First-principles data

formula, symmetry, system, observed, method, remark, surface energy [J/m2]
ordered Hf0.5Zr0.5O2 (111), P212121, -, -, r²SCAN, -, 1.37
Fe13Pt3 (100), Amm2, -, -, r²SCAN, -, 2.39
TiO2-II (111), Pbcn, -, "TiO2 (rutile, P42/mnm): mean surface energy 2.2 J/m² (anhydrous surface)", r²SCAN, -, 1.05
TiNb3Re2B4 (122), Amm2, -, -, LDA, -, 3.51
BaSc3InON, P4/nmm, (001) surface, -, r²SCAN, -, 0.22
LiSr10Au3O15 (11-1), Cm, -, -, r²SCAN+rVV10, -, 0.88
CuBe3AlO5 (01-18), R3m, -, -, GGA-PBEsol, -, 1.56
HfTi2O6 (10-11), P-31m, -, -, r²SCAN, -, 0.96
Zr4N5H, Cm, (001) surface, -, GGA-PBEsol, -, 1.09
HgBe3I6 (41-50), R-3, -, -, r²SCAN+rVV10, -, 0.23
Mn2GeTe4 olivine (201), -, -, -, r²SCAN+rVV10, -, 0.49
RbNbSe2 (0001), P63/mmc, -, -, r²SCAN+rVV10, -, 0.54
ScTiN2 (001), I41/amd, -, -, r²SCAN, -, 1.44
HgZn3Te4, I-42m, (103) surface, -, r²SCAN+rVV10, -, 0.52
LaAlBr6 (010), C2/c, -, -, r²SCAN, -, 0.03
Pt5Al3, Cmmm, (221) surface, -, r²SCAN, -, 1.54
K3Sr2Ca2Bi3F20 (131), Cmm2, -, -, r²SCAN, -, 0.39
RhTa7Nb7TcO40 (010), Cm, -, -, r²SCAN, -, 1.13
LiHfCu4, F-43m, (110) surface, -, r²SCAN, -, 1.77
Zr9Ta7N24 (10-11), R3, -, -, r²SCAN, -, 1.47
Rh2Sn3S3 (0001), R-3, -, -, r²SCAN+rVV10, -, 1.19
Ca3Mg21Mn4O32, Cmmm, (110) surface, -, r²SCAN, -, 1.00
LiSc3S4 (0001), R-3m, -, -, r²SCAN, -, 0.47
Zr3N (10-10), P6322, -, -, LDA, -, 2.15
Cu2GaBTe4 (103), I-42m, -, -, r²SCAN+rVV10, -, 0.58
Zr15Ag2Hg2Sn, P42/m, (130) surface, -, r²SCAN+rVV10, -, 2.09
Cd3Ga2Te2O12 (110), I41/acd, -, -, r²SCAN, perhaps lowered by a distortion, 0.89
K2Ba6Ge4Te5 (001), C2, -, -, r²SCAN+rVV10, -, 0.43
c-Zr3N4 (100), -, -, -, r²SCAN, may be polar, 2.00
half-Heusler ZrRuTe (331), -, -, -, r²SCAN, may be polar, 1.57
LiTaAl2 (311), P4/mmm, -, -, r²SCAN, -, 1.89
LaSiO3 (110), P21/c, -, -, r²SCAN, -, 0.55